Simulation summary

When a C atom (bonded to 3 H and Al; one of 2 alike) of intact adsorbed AlMe2Cl on bare amorphous InGaZnO4 (coverage 0.86 per nm²) is calculated with HSE06 ΔSCF on r²SCAN+rVV10 geometries (remark: its lab check passed, but had no case like this; one small patch, and a learned potential made the glass; at best metastable, as a reacted form is lower), the core-level C 1s binding energy (from the vacuum level of the adsorbate-free surface, calibrated to one measured line) is 289.08 eV.
We ran r²SCAN on monoclinic (P21/c) Hf0.5Zr0.5O2 with In on 12.5% of the cation sites and Nb on 12.5% of the cation sites (stress-free, one quasi-random Hf12Zr12In4Nb4O64 cell) and found that its mean static permittivity (at fixed strain) is 20.3, its lowest principal static permittivity (at fixed strain) is 16.3, its middle principal static permittivity (at fixed strain) is 21.5 and its highest principal static permittivity (at fixed strain) is 23.1.
When fluorine incorporated on the oxygen sublattice in HfSiO₄ (space group I4₁/amd, #141) (charge 0, spin 1/2, about Cs symmetry, nucleus: O with 1 Si at 1.61 Å and 2 Hf at 2.17 Å, 1.61 Å from the atom with the most spin) is calculated with HSE (remark: this charge is never the stable one; the sign means little, as η is near 1), the quadrupole coupling eQVzz/h of ¹⁷O is 2.73 MHz and the field-gradient asymmetry η is 0.94.
When the band of the antisymmetric Si-Cl stretch of Cl bonded to Si (2 modes per cell) at the reacting site after the step SiCl2(g) + Cl* → SiCl3* (at a surface Si atom) on Cl-covered Si(110) surface (in-plane cell area of 1.3 nm²) is calculated with rev-vdW-DF2 (remark: the product may have lower forms), the harmonic wavenumber (intensity-weighted mean) is 549 cm-1.
When the gas-phase reaction Mo(N(CH3)2)4 + SiH3OH → Mo(N(CH3)2)3(OSiH3) + HN(CH3)2 (second reactant: a molecular model of a lone silanol, in its smallest model; surface modeled: silica) is calculated with transition-state theory with Eckart tunneling on PBE0-D3(BJ)//ωB97X-D3(BJ) (remark: not checked against measurements; overstated, as the saddle lies below the reactants), the log10 of the rate constant in cm³ molecule⁻¹ s⁻¹ (100 °C, high-pressure limit) is -13.2, the log10 of the rate constant in cm³ molecule⁻¹ s⁻¹ (200 °C, high-pressure limit) is -13.6, the log10 of the rate constant in cm³ molecule⁻¹ s⁻¹ (300 °C, high-pressure limit) is -13.7 and the log10 of the rate constant in cm³ molecule⁻¹ s⁻¹ (400 °C, high-pressure limit) is -13.9.
We ran PBE0-D3(BJ)//ωB97X-D3(BJ) on the gas-phase DI channel e⁻ + AlCl₃(NH₃) → 2e⁻ + AlCl₂(NH₃)⁺ + Cl (remark: not checked against measurements) and found that its thermochemical threshold energy at 0 K is 11.43 eV.
When an isolated neutral Ar–Pt atom pair (pair energy minus the sum of the isolated-atom energies, lowest state found) is calculated with scalar-relativistic r²SCAN (remark: not checked against measurements; lacks spin-orbit coupling, which matters here), the interaction energy (2.8 Å apart) is -0.015 eV.
We ran r²SCAN on HSE06 geometries on arsenic incorporated on the silicon sublattice in alpha-quartz SiO₂ (space group P3₂21, #154) (charge 0, spin 1/2, about C2 symmetry, nucleus: Si with 4 O at 1.60 to 1.62 Å, 4.55 Å from the atom with the most spin, mean of 2 alike) (remark: this charge is never the stable one; the isotropic part lacks core polarization) and found that its isotropic ²⁹Si hyperfine coupling a is 0.76 MHz and its axial ²⁹Si hyperfine coupling b (A∥ = a + 2b) is -0.21 MHz.
When an O atom (bonded to 2 In, 1 Ga and 1 Zn; 2.85 Å from the defect) at an O vacancy holding two H (charge +2; as one H on metal and a hydroxyl; the missing O was bonded to 1 In and 3 Zn; nearest metals Zn at 1.7 Å, Zn at 2.2 Å, Zn at 2.2 Å, In at 2.5 Å and Zn at 3.0 Å) in amorphous In-Ga-Zn oxide (In:Ga:Zn = 2:1:3) is calculated with LAK on r²SCAN geometries (remark: such values missed their lab check; a learned potential made the glass), the quadrupole coupling C_Q of ¹⁷O is 1.29 MHz.
We ran r²SCAN+rVV10 on a 6-atom Rh cluster on bare wurtzite ZnO(10-10) (lowest heaped or upright form) and found that its shortest Rh-Rh distance within the cluster is 2.32 Å, its shortest distance to a surface O atom is 2.19 Å, its net Bader charge on the cluster is 0.48 e, its net Hirshfeld spin moment on the cluster is 5.4 μB and its adhesion energy against the free cluster frozen in this shape (positive if bound) is 6.72 eV.
When MgO:Be (rock salt, 1 Be_Mg in 16 f.u.) ((111) film at -1% biaxial strain, space group Cm, pseudocubic axes a ≤ b ≤ c) is calculated with PBEsol on r²SCAN+rVV10 geometries (remark: this method missed its lab check), the optical permittivity along a is 3.16, the optical permittivity along b is 3.16 and the optical permittivity along c is 3.17.
We ran RPBE ΔSCF on r²SCAN+rVV10 geometries on a C atom (in C8H10O2Ru; bonded to 2 H, C and Ru; one of 2 alike) of the adsorbed product of the step Ru(dmbd)(CO)3 → Ru(dmbd)(CO)2* + CO* (dmbd = 2,3-dimethylbutadiene) on bare Mo(110) (coverage 0.89 per nm²) (remark: its lab check passed, but had no case like this; the product may have lower forms) and found that its core-level C 1s binding energy (from the Fermi level, calibrated to one measured line) is 283.65 eV.
We ran r²SCAN molecular dynamics on the recoil ejection of TiF from the surface of F-modified TiN(100) (5.6 F nm⁻² added to the bare surface) (0.71 nm² cell, 0 K, one simulation of a 8.993 eV kick along the outward normal to the whole TiF unit, which is anchored by 5 Ti-N bonds and whose Ti sits 1.79 Å below the top atom) and found that its greatest force pulling the TiF back is 4.67 eV/Å, its rise of the TiF at the greatest force is 1.29 Å, its angle of its flight from the normal (as the TiF comes clear) is 3 degrees, its kinetic energy of its lateral motion (as the TiF comes clear) is 0.00 eV, its kinetic energy of its rotation and vibration (as the TiF comes clear) is 0.01 eV and its kinetic energy of the slab (as the TiF comes clear) is 0.67 eV.
When a carbon–vacancy defect pair (C_Al–V_O) in alpha-Al₂O₃ (charge 0, spin 1/2, about C1 symmetry, nucleus: C with 2 O at 1.47 Å and 1 Al at 2.23 Å, part of the defect and with the most spin) is calculated with HSE (remark: this charge is never the stable one), the principal ¹³C hyperfine value (smallest in size) is 158 MHz, the principal ¹³C hyperfine value (middle in size) is 160 MHz, the principal ¹³C hyperfine value (largest in size) is 410 MHz and the core-polarization part of the isotropic ¹³C hyperfine coupling is -93.4 MHz.
We ran r²SCAN+SOC on TaPt₃ (space group Pmmn, #59) (r2SCAN-optimized geometry with lattice parameters a < c < b) and found that its product ρλ of resistivity and mean free path (constant mean free path, along a) is 15.4 ×10⁻¹⁶ Ω m², its product ρλ of resistivity and mean free path (constant mean free path, along b) is 14.6 ×10⁻¹⁶ Ω m², its product ρλ of resistivity and mean free path (constant mean free path, along c) is 34.4 ×10⁻¹⁶ Ω m² and its product ρλ of resistivity and mean free path (constant mean free path, from the conductivity's mean over directions) is 18.4 ×10⁻¹⁶ Ω m².
We ran r²SCAN with HSE06 band edges on erbium incorporated on the hafnium sublattice in HfO₂ (space group Pca2₁, #29) (growth conditions chosen to minimise the dopant's formation energy, chemical potentials of -8.14 eV (Er) and -9.15 eV (Hf) referenced to the elements) (remark: the guest's 4f shell is frozen; not checked against measurements) and found that its formation energy with Fermi level at valence band top (charge +1) is 1.40 eV, its formation energy with Fermi level at valence band top (charge -1) is 2.63 eV and its formation energy with Fermi level in mid gap is -0.41 eV.